Q: What does DFT (PBEsol) give for Sn5PbS2Se4 [C2/m]?
A: The mass per unit volume is 6.353 g/cm^3, the mean distance to the closest neighbouring atom is 2.920 angstrom, the cell parameter a is 7.234 angstrom, the b is 12.52 angstrom, the unit-cell parameter c is 7.234 angstrom and the cell angle beta (conventional cell) is 109.5 degrees.

Q: What does HSE06 hybrid DFT give for Cu2AlGaSe2Te2 [C2]?
A: The mass per unit volume is 5.329 g/cm^3, the mean distance to the closest neighbouring atom is 2.483 angstrom, the cell parameter a is 8.299 angstrom, the b is 11.52 angstrom, the unit-cell parameter c is 5.850 angstrom and the cell angle beta (conventional cell) is 134.8 degrees.

Q: What does r2SCAN meta-GGA give for La2PdCu [P4/mmm]?
A: The mass per unit volume is 7.595 g/cm^3, the mean distance to the closest neighbouring atom is 3.164 angstrom, the cell parameter a is 3.680 angstrom, the unit-cell parameter c is 7.229 angstrom and the average nearest-neighbor distance at the 8-coordinate La site is 3.168 angstrom.

Q: What does r2SCAN meta-GGA give for WTaMoRu intermetallic [P4mm]?
A: The mass per unit volume is 14.83 g/cm^3, the mean distance to the closest neighbouring atom is 2.701 angstrom, the cell parameter a is 3.153 angstrom, the unit-cell parameter c is 6.329 angstrom and the average nearest-neighbor distance at the 8-coordinate W site is 2.729 angstrom.

Task: estimate the DFT (PBEsol) result for In2AlGaS6 [P1].
Answer: mass per unit volume 3.684 g/cm^3, mean distance to the closest neighbouring atom 2.281 angstrom, cell parameter a 6.580 angstrom, b 6.604 angstrom, unit-cell parameter c 6.671 angstrom and first-shell ⟨d⟩ at the S site 2.382 angstrom

Task: estimate the r2SCAN meta-GGA result for Ta3NbPd8 intermetallic [C2/m].
Answer: mass per unit volume 13.23 g/cm^3, mean distance to the closest neighbouring atom 2.770 angstrom, cell parameter a 9.432 angstrom, b 8.434 angstrom, unit-cell parameter c 4.807 angstrom and cell angle beta (conventional cell) 102.6 degrees

Q: What does r2SCAN meta-GGA give for Zr3TiTa4Si4 (zirconium titanium tantalum silicide) [Amm2]?
A: The mass per unit volume is 9.011 g/cm^3, the mean distance to the closest neighbouring atom is 2.730 angstrom, the cell parameter a is 5.407 angstrom, the b is 5.407 angstrom, the unit-cell parameter c is 14.60 angstrom and the Zr–neighbour distance averaged over the 5 closest atoms is 2.774 angstrom.

Task: estimate the r2SCAN meta-GGA result for TiN [P63/mmc] (started as NiAs type).
Answer: mass per unit volume 5.233 g/cm^3, mean distance to the closest neighbouring atom 2.143 angstrom, cell parameter a 2.972 angstrom, unit-cell parameter c 5.133 angstrom and minimum nearest-neighbour distance for Ti 2.143 angstrom
In experiments on TiN (face-centred cubic, Fm-3m), the density is 5.43 g/cm³.

Task: estimate the r2SCAN meta-GGA result for Hg2Zn2S3Se [R3m].
Answer: mass per unit volume 6.249 g/cm^3, mean distance to the closest neighbouring atom 2.438 angstrom, cell parameter a 4.032 angstrom, unit-cell parameter c 40.04 angstrom and average nearest-neighbor distance at the 4-coordinate Hg site 2.539 angstrom

Task: estimate the HSE06 hybrid DFT result for MgZn4S2Se3 [R3m].
Answer: mass per unit volume 4.344 g/cm^3, mean distance to the closest neighbouring atom 2.413 angstrom, cell parameter a 3.988 angstrom, unit-cell parameter c 48.87 angstrom and average nearest-neighbor distance at the 4-coordinate Mg site 2.475 angstrom

Q: What does r2SCAN meta-GGA give for CdAl2Te4 (cadmium aluminum telluride) [I422]?
A: The mass per unit volume is 5.162 g/cm^3, the mean distance to the closest neighbouring atom is 2.742 angstrom, the cell parameter a is 8.061 angstrom, the unit-cell parameter c is 6.701 angstrom and the average nearest-neighbor distance at the 8-coordinate Cd site is 3.406 angstrom.
In experiments on CdAl2Te4 (tetragonal), the density is 5.1 g/cm³.

Task: estimate the HSE06 hybrid DFT result for Sr4AsI5 [C2/m].
Answer: mass per unit volume 4.095 g/cm^3, mean distance to the closest neighbouring atom 3.219 angstrom, cell parameter a 20.45 angstrom, b 4.681 angstrom, unit-cell parameter c 9.260 angstrom and cell angle beta (conventional cell) 104.1 degrees